First-principles data

AlCuV (P4/nmm), (100) slab, 7.6 Å thick film by HSE06 => theoretical electronic band gap 0.00 eV
Sn3AgNi3 (Cm), (010) slab, 8.2 Å thick film by HISS => theoretical electronic band gap 0.00 eV
ZnAlGaSeTe3 (P1) by PBEsol+D3(BJ) => theoretical electronic band gap 1.07 eV
FeBaP (P4/nmm), (101) slab, 10.6 Å thick film by PBEsol => theoretical electronic band gap 0.00 eV
YSc2Al (P4mm), (110) surface, 4.7 Å film by BEEF-vdW => theoretical electronic band gap 0.00 eV
Sr2AsCl (R-3m), (11-20) surface, 11.1 Å film by GW (G0W0 from r2SCAN) => theoretical electronic band gap 2.05 eV
Cu3Pt (I4/mmm), (100) slab, 5.6 Å thick film by WC => theoretical electronic band gap 0.00 eV; vs experiment: bulk Cu3Pt (disordered fcc (A1), Fm-3m): band gap 0 eV (metallic, no gap)
Ti3N (R-3c), (10-10) slab, 4.4 Å thick film by HSE06 => theoretical electronic band gap 0.00 eV
PtCaGe (P2_1/c) by mBEEF => theoretical electronic band gap 0.00 eV
Sc4CNO2 (I4/mmm), (100) slab, 4.5 Å thick film by HISS => theoretical electronic band gap 0.00 eV
ZnAg2Ca3 (P4/mmm), (101) slab, 6.9 Å thick film by LDA => theoretical electronic band gap 0.00 eV
Cu7Ag (I4/mmm), (100) slab, 7.3 Å thick film by HSE06 => theoretical electronic band gap 0.00 eV
Ag3NiHf2 (P4mm), (110) slab, 4.8 Å thick film by r²SCAN => theoretical electronic band gap 0.00 eV
Al4InCo5 (P4/mmm) by HISS => theoretical electronic band gap 0.00 eV
Ni2TaP2 (P-3m1) by TM => theoretical electronic band gap 0.00 eV
Mg2CdZnO4 (P3m1) by r2SCAN+D3(BJ) => theoretical electronic band gap 1.27 eV
Ag3YLa2Mg3 (Amm2) by HSE12 => theoretical electronic band gap 0.00 eV
Co6NbTa6 (R-3m), (10-11) slab, 8.4 Å thick film by HSE06 => theoretical electronic band gap 0.00 eV
CuAg2Mg (Fm-3m), (110) slab, 6.7 Å thick film by rev-vdW-DF2 => theoretical electronic band gap 0.00 eV
Ga2Au4Ag4Sb (C2/m) by r²SCAN => theoretical electronic band gap 0.00 eV
ZnNiY2, slab model of the (110) surface, about 10 Å thick, with copper in place of the outermost yttrium by HSE12 => theoretical electronic band gap 0.00 eV
RhCa2F8 (C2/m), (001) slab, 12.7 Å thick film by HSE12s => theoretical electronic band gap 2.63 eV
Pd7ScAs2 (I4/mmm), (100) slab, 6.0 Å thick film by HSE06 => theoretical electronic band gap 0.00 eV
Ti2NbC3 (P-3m1), (10-10) slab, 10.7 Å thick film by HSE12 => theoretical electronic band gap 0.00 eV
Sn4OF6 (P212121), (010) surface, 10.7 Å film by LAK => theoretical electronic band gap 3.58 eV
Cr3N2 (R-3c) by vdW-DF-C09 => theoretical electronic band gap 0.00 eV
elpasolite NiNaRb2F6, (110) slab, 11.8 Å thick film by r2SCAN+rVV10 (remark: doubtful: the gap is so narrow that the bands may be crossed or inverted) => theoretical electronic band gap 0.02 eV
BiSb3S2Se2Te2 (Pm) by evGW0@r2SCAN => theoretical electronic band gap 0.46 eV
RhIrW2, slab model of the (110) surface, thickness ≈ 8 Å by PBEsol+DMFT => theoretical electronic band gap 0.00 eV
CuKFCl2 (I4/mcm), (100) slab, 3.5 Å thick film by HSE06 => theoretical electronic band gap 0.00 eV
Ga4PAs2Sb (P-4m2) by optB88-vdW => theoretical electronic band gap 0.29 eV
Cd5Se2STe2 (Imm2) by r²SCAN => theoretical electronic band gap 0.71 eV